Computed values

Calculations on a neutral Ge monovacancy (V_Ge) in trigonal Sc3Ir3Ge2Si in #157 (27-atom cell, from the pure elements) with optB88-vdW (remark: doubtful: it includes the strain energy of another functional's geometry) yield an E_f of 2.91 eV.

With GGA-PBEsol, we obtain for a neutral La monovacancy (V_La) in cubic La4Rh3 in #220 (28-atom cell, La-rich) an E_f of 2.61 eV.

With PET-OMat-S (machine-learned potential), we obtain for a neutral N monovacancy (V_N) in orthorhombic Ga3NAs2 in #20 (24-atom cell, from the pure elements) an E_f of 1.87 eV.

With PET-OMat-S (machine-learned potential), we obtain for a neutral Mg vacancy (site 2 of 2) in MgBeSe2 in Cm (48-atom cell, from the pure elements) an E_f of 3.77 eV.

With GGA-PBEsol, we obtain for a neutral Ti monovacancy (V_Ti) in tetragonal TiTa2W5 in #139 (32-atom cell, from the pure elements) an E_f of 4.43 eV.

With r²SCAN, we obtain for a neutral Ti vacancy (site 1 of 2) in TiMoC in R3m (24-atom cell, from the pure elements) an E_f of 4.06 eV.

Calculations on neutral P on the Al site (P_Al) (next to 4 P) in orthorhombic GaAl5P3Sb3 in #25 (24-atom cell, from the pure elements) with SCAN (remark: doubtful: it includes the strain energy of another functional's geometry) yield an E_f of 3.22 eV.

Calculations on a neutral In vacancy in Mg3Rh2PdIn3 in P-62m (27-atom cell, from the pure elements) with SevenNet-0 (machine-learned potential) yield an E_f of 1.52 eV.

With HSE, we obtain for a neutral Zn vacancy in MgCu2Zn4 in I4/mmm (28-atom cell, from the pure elements) (remark: doubtful: it includes the strain energy of another functional's geometry) an E_f of 0.21 eV.

With r²SCAN, we obtain for a neutral In monovacancy (V_In) (site 3 of 3) in monoclinic SrPd6In6 in #12 (26-atom cell, from the pure elements) an E_f of 1.79 eV.

With HSE, we obtain for a neutral La-on-Au antisite in La3Au2Cu4 in C2/m (27-atom cell, from the pure elements) (remark: doubtful: it includes the strain energy of another functional's geometry) an E_f of 2.48 eV.

With GGA-PBEsol, we obtain for neutral Ge on the Sn site (Ge_Sn) in orthorhombic HfSn2GeO8 in #71 (24-atom cell, from the pure elements) an E_f of 0.43 eV.

Calculations on neutral Sr on the Ra site (Sr_Ra) in trigonal RaSr2S3 in #164 (24-atom cell, from the pure elements) with r²SCAN+D3(BJ) yield an E_f of -0.33 eV.

With BEEF-vdW, we obtain for a neutral O interstitial defect (O_i) in tetragonal Mg5CuZn4 in #123 (40-atom cell, from the pure elements) (remark: doubtful: it includes the strain energy of another functional's geometry) an E_f of -2.97 eV.

With GGA-PBEsol, we obtain for neutral Rh on the Si site (Rh_Si) in tetragonal MgRh2Si in #123 (32-atom cell, from the pure elements) an E_f of 2.75 eV.

Calculations on a neutral Cd monovacancy (V_Cd) (site 2 of 5) in monoclinic Cd5ZnS5Se in #8 (36-atom cell, from the pure elements) with r²SCAN+D4 yield an E_f of 4.48 eV.

Calculations on a neutral Ba monovacancy (V_Ba) in hexagonal BaPtZn in #194 (24-atom cell, from the pure elements) with r²SCAN+SOC yield an E_f of 3.11 eV.

Calculations on a neutral Se monovacancy (V_Se) (site 3 of 6) in monoclinic TaMo3Se6Te2 in #8 (24-atom cell, from the pure elements) with rev-vdW-DF2 (remark: doubtful: it includes the strain energy of another functional's geometry) yield an E_f of 2.75 eV.

Calculations on a neutral Al interstitial in Y2Cu3Zn4Al in P-4m2 (40-atom cell, from the pure elements) with GGA-PBEsol (remark: doubtful: it relaxed to a cell whose proportions differ from the given one's by over 8%) yield an E_f of 0.48 eV.

Calculations on a neutral Nb self-interstitial (Nb_i) in monoclinic TaNbO5 in #10 (28-atom cell, from the pure elements) with SCAN (remark: doubtful: it includes the strain energy of another functional's geometry) yield an E_f of 1.10 eV.

With HSE, we obtain for neutral Zn on the Al site (Zn_Al) (site 2 of 3) in orthorhombic Ta2Zn3Al3 in #47 (32-atom cell, from the pure elements) (remark: doubtful: it includes the strain energy of another functional's geometry) an E_f of -0.04 eV.

With HSE, we obtain for neutral Pd on the Cu site (Pd_Cu) in orthorhombic ScPdCu in #63 (36-atom cell, from the pure elements) (remark: doubtful: it includes the strain energy of another functional's geometry) an E_f of -0.91 eV.

With PET-MAD-S 1.6 (machine-learned potential), we obtain for a neutral Mg self-interstitial (Mg_i) in monoclinic MgCd4HgTe6 in #8 (36-atom cell, from the pure elements) an E_f of -0.32 eV.

With r²SCAN+D3(BJ)-ATM, we obtain for a neutral Se monovacancy (V_Se) (site 1 of 2) in rhombohedral InGa3Te2Se2 in #160 (32-atom cell, from the pure elements) an E_f of 2.80 eV.